Calculated properties

Ni grown by thermal ALD on Ni(111) from Ni(dmap)2/H2O, doses: 10 Pa for 2 s then 100 Pa for 10 s, with 5 s purges, dmap: 1-dimethylamino-2-propoxide by a mean-field microkinetic model on rev-vdW-DF2 (worse than guessing on published processes) (remark: this model missed its lab check; may miss an oxide, with no Hubbard U; the model has no sink for the precursor's carbon, so any that stays limits growth; self-limited growth) => net Ni deposition per ALD cycle at 300 °C 26 atoms/nm²